Simulation summary

1. CaO<sub>6</sub>PbTi<sub>2</sub> in Amm2, orthorhombic: PBE formation energy -2.75 eV/atom
2. TaVMo2P4 in Pmm2: LAK (remark: doubtful: it includes the strain energy of another functional's geometry) formation energy -0.73 eV/atom
3. AgHfSn in P-62m, hexagonal: PET-OMAD-S (machine-learned potential) formation energy -0.18 eV/atom
4. AgAl in Cmmm, orthorhombic: PBE formation energy 0.00 eV/atom
5. AsMn<sub>3</sub>P<sub>2</sub>Pd<sub>3</sub> in P-6, hexagonal: PET-OMat-S (machine-learned potential) formation energy -0.35 eV/atom
6. WSeO6 in Fm-3m: PBE (remark: doubtful: it includes the strain energy of another functional's geometry) formation energy -1.03 eV/atom
7. CaCo<sub>2</sub>HfO<sub>6</sub> in R32, rhombohedral: PBEsol formation energy -2.14 eV/atom
8. In<sub>2</sub>STe in P4/mmm, tetragonal: PW91 (remark: doubtful: it includes the strain energy of another functional's geometry) formation energy -0.30 eV/atom
9. CdMnS<sub>2</sub> in R3m, rhombohedral: PBE (remark: not the ground state) formation energy -0.58 eV/atom
10. Ba<sub>2</sub>O<sub>6</sub>TiZr in Amm2, orthorhombic: PBE formation energy -3.22 eV/atom
11. Fe<sub>3</sub>Ge<sub>4</sub>MnTb<sub>2</sub> in P-4m2, tetragonal: PBE formation energy -0.47 eV/atom
12. CdPbSe<sub>2</sub> in R-3m, rhombohedral: r2SCAN formation energy -0.66 eV/atom